First-principles data

formula, space group, case, functional, ionization potential (IP) [eV]
(110) HfGeTe4 surface, Cmc2_1, 11.5 Å film, r2SCAN, 4.93